Calculated properties

r2SCAN meta-GGA run on Ag2BLaS4 (No. 121) finished: magnetic moment = 0.0 μB per atom
an optimally tuned hybrid run on α-magnesium sulfate finished: theoretical electronic band gap = 10.1 eV